Calculated properties

## nickeline (NiAs) in P63/mmc, hexagonal, (0001) in-plane biaxial strain of -3%
MACE-MPA-0 (machine-learned potential) results
remark: without LO-TO splitting
ω_max(Γ): 252 cm-1

## anti-NiAs-type NbN, -3% biaxial strain in (10-10), no Poisson relaxation
PBEsol results
mean nearest-neighbour (NN) spacing: 2.142 Å
minimum first-shell distance around N: 2.142 Å
longest N bond length in the first coordination shell: 2.158 Å

## ordered Hg0.5Zn0.5Te in P3m1, trigonal, (0001) in-plane biaxial strain of -0.75%
Stillinger-Weber (force field) results
elastic strain energy: 0.937 meV/atom
average in-plane stress (tensile positive): -0.642 GPa

## Li2TaNbO6 in R3, rhombohedral
PBE results
volume: 10.8 A^3/atom

## Ta2VAl9 in Fmmm, orthorhombic
PBE results
mean density of states in a window of roughly ±0.4 eV centred on E_F: 0.237 states/eV per atom

## HfZrGeSiO8 in I-4, tetragonal, uniaxial ε_[100] = +2.25%, ε_⊥ = 0
HSE06@PBE results
calculated smallest direct gap: 6.081 eV

## MnCoNi6 in P4/mmm, tetragonal, +1.5% [100]/[001] shear strain
MEAM (force field) results
elastic strain energy: 0.858 meV/atom
shearing stress: 1.647 GPa

## WSeTe in P63mc, hexagonal
PBE+D3(BJ) results
lattice parameter along the a axis: 3.387 Å
unit-cell edge length c: 13.24 Å
crystal density: 9.858 g/cm^3
mean nearest-neighbour (NN) spacing: 2.603 Å
minimum first-shell distance around Se: 2.545 Å
longest Se bond length in the first coordination shell: 2.545 Å

## GaBNP in P-6m2, hexagonal
PBE+D3(BJ) results
formation energy: -0.07 eV/atom

## CaPb3I8, atomically thin sheet, biaxial strain ε_∥ = +1.5%
PBE results
ionization energy: 6.53 eV

## orthorhombic FeSe in Cmme, orthorhombic
rVV10 results
net magnetic moment μ: 0.00 μB per atom

## LaBi2FeO6 in R3, rhombohedral
PBEsol results
net magnetic moment μ: 0.50 μB per atom

## SnPb2CGe2 in I-4m2
PET-OMat-S (machine-learned potential) results
G_VRH: 23.44 GPa
E_Hill: 60.73 GPa
elastic stiffness coefficient c11: 80.67 GPa
elastic stiffness coefficient c12: 30.16 GPa
elastic stiffness coefficient c13: 39.17 GPa
elastic stiffness coefficient c33: 66.78 GPa

## CuP2 in P21/c, monoclinic, (010) in-plane biaxial strain of -0.5%
PBE results
remark: doubtful
strain along the (010) plane normal: 0.464 %

## SiO2 in C2, monoclinic, uniaxial ε_[010] = -3%, ε_⊥ = 0
MACE-MPA-0+D3(BJ) (machine-learned potential) results
elastic strain energy: 4.474 meV/atom
σ (uniaxial, tension positive): -2.743 GPa

## SnGeSeTe in Pmm2, orthorhombic, (001) in-plane biaxial strain of +1.5%
PBEsol results
remark: without LO-TO splitting
ω_max(Γ): 153 cm-1